Computed values

- Ba3TaTi2O9 (P4/mmm, No. 123), -1.5% uniaxial strain along [110]: GGA-PBE average Poisson strain 0.413 %